First-principles data

| Crystal | Space group | Case | Method | Remark | Calculated lowest direct bandgap [eV] |
|---|---|---|---|---|---|
| Pb₄Sn₃S₆Se | Cm | - | N12 | - | 0.313 |
| Na₂H₄InO₄Cl | P4/nmm | - | DD-RSH-CAM | - | 7.669 |
| PS₂ | P4₂nm | - | HSE06+D3(BJ) | - | 1.075 |
| BaCa3O4 | Pm-3m | - | DFT-PBEsol | - | 2.118 |
| Ga₂Al₂BAs₅ | R3m | -1.2% [0001] uniaxial strain | DFT-PBEsol | doubtful: the gap is so narrow that the bands may be crossed or inverted | 0.131 |
| Ag4CuBr5 | R3m | - | HSE12 | - | 2.555 |
| cubic double perovskite Ba₂UZnO₆ | - | (001) plane strained biaxially by +1.5% | hybrid DFT (HSE06) | - | 3.580 |
| C₁₂H₁₂N₂O₂ | P1̄ | under 3 GPa | r2SCAN+rVV10 | - | 1.329 |